MnF6 (space group P-1) by HSE06 -> theoretical band gap 2.0 eV